First-principles data

Formula & Symmetry & Case & Functional & Result & experiment \\
\hline
Gd2Tl15Ge2 & R-3m & - & PBE+U & lattice constant a 10.99 Å; lattice constant c 17.86 Å & - \\
NiPd2In & F-43m & under 4 GPa & DFT (PBEsol) & lattice constant a 6.133 Å; density 11.12 g/cm³; mean distance to the nearest neighbour 2.656 Å; shortest distance from Pd to its first shell of neighbours 2.656 Å; longest distance from Pd to its first shell of neighbours 2.656 Å; change in volume -2.179 % & - \\
In5AlAs6 & P-4m2 & under 6 GPa & r2SCAN meta-GGA & lattice constant a 4.154 Å; lattice constant c 17.59 Å; density 5.746 g/cm³; mean distance to the nearest neighbour 2.530 Å; mean distance from the As site to its 4 nearest neighbours 2.544 Å & - \\
CoNi2Si6 & Immm & under 5 GPa & r2SCAN meta-GGA & lattice constant a 3.742 Å; lattice constant b 5.303 Å; lattice constant c 11.21 Å; density 5.147 g/cm³; mean distance to the nearest neighbour 2.281 Å; shortest distance from Ni to its first shell of neighbours 2.297 Å & - \\
AgCuAl2 & P-6m2 & - & DFT (PBEsol) & lattice constant a 2.850 Å; lattice constant c 8.389 Å; density 6.344 g/cm³; mean distance to the nearest neighbour 2.610 Å; shortest distance from Al to its first shell of neighbours 2.552 Å; longest distance from Al to its first shell of neighbours 2.850 Å & - \\
ordered Mo0.5W0.5S2 & C2/m & under biaxial strain of +1% in the (100) plane & PBE+D3(BJ) & lattice constant a 24.74 Å; lattice constant b 3.183 Å; lattice constant c 5.514 Å; density 6.403 g/cm³; mean distance to the nearest neighbour 2.408 Å; shortest distance from S to its first shell of neighbours 2.405 Å & - \\
ScSb3Se2Te4 & - & isolated sheet, uniaxial ΔL/L_0 = +1.2% along the in-plane direction orthogonal to a shortest lattice vector & DFT (PBE) & lattice constant a 4.154 Å; lattice constant b 7.442 Å; mean distance to the nearest neighbour 2.841 Å; height between the outermost atoms 7.045 Å; shortest distance from Te to its first shell of neighbours 2.860 Å; longest distance from Te to its first shell of neighbours 3.165 Å & - \\
Ta2NbCN2 & P3m1 & - & DFT (PBE) & lattice constant a 2.988 Å; lattice constant c 8.647 Å; density 12.29 g/cm³; mean distance to the nearest neighbour 2.229 Å & - \\
TiNbRu4Al2 & R-3m & under biaxial strain of -1% in the (0001) plane & r2SCAN meta-GGA & lattice constant a 4.273 Å; lattice constant c 21.33 Å; density 8.848 g/cm³; mean distance to the nearest neighbour 2.617 Å; shortest distance from Nb to its first shell of neighbours 2.625 Å; longest distance from Nb to its first shell of neighbours 2.667 Å & - \\
MgZn3Se4 & P3m1 & +4.5% biaxial strain in the (0001) plane & DFT (PBE) & lattice constant a 4.275 Å; lattice constant c 13.07 Å; density 4.307 g/cm³; mean distance to the nearest neighbour 2.512 Å; shortest distance from Se to its first shell of neighbours 2.482 Å; longest distance from Se to its first shell of neighbours 2.603 Å & - \\
MoW2O9 & Cmmm & - & DFT (PBEsol) & lattice constant a 7.391 Å; lattice constant b 12.78 Å; lattice constant c 3.796 Å; density 5.628 g/cm³; mean distance to the nearest neighbour 1.898 Å & - \\
alpha-Sr2VO4 & I4/mmm & under biaxial strain of +0.75% in the (110) plane & r2SCAN meta-GGA & lattice constant a 3.805 Å; lattice constant c 12.83 Å; density 5.190 g/cm³; mean distance to the nearest neighbour 2.111 Å; shortest distance from V to its first shell of neighbours 1.902 Å; longest distance from V to its first shell of neighbours 2.014 Å & unstrained Sr2VO4 (tetragonal, I4/mmm): a = 3.834, c = 12.57 Å (polycrystal, powder X-ray diffraction) \\
Zr2Mn3P3 & Ama2 & - & DFT (PBE) & lattice constant a 7.161 Å; lattice constant b 6.504 Å; lattice constant c 11.28 Å & - \\
CdHgPBr & Pmm2 & - & DFT (PBEsol) & lattice constant a 4.424 Å; lattice constant b 4.463 Å; lattice constant c 5.894 Å; density 6.049 g/cm³; mean distance to the nearest neighbour 2.533 Å; shortest distance from Cd to its first shell of neighbours 2.498 Å & - \\
CdZnSSe & P3m1 & - & r2SCAN meta-GGA & lattice constant a 4.059 Å; lattice constant c 13.47 Å; density 4.990 g/cm³; mean distance to the nearest neighbour 2.454 Å; shortest distance from Zn to its first shell of neighbours 2.326 Å; longest distance from Zn to its first shell of neighbours 2.476 Å & - \\
TlInSSe & P4/mmm & under 1 GPa & DFT (PBE) & lattice constant a 4.138 Å; lattice constant c 5.807 Å; density 7.183 g/cm³; mean distance to the nearest neighbour 2.904 Å; shortest distance from Tl to its first shell of neighbours 2.904 Å; longest distance from Tl to its first shell of neighbours 2.926 Å & - \\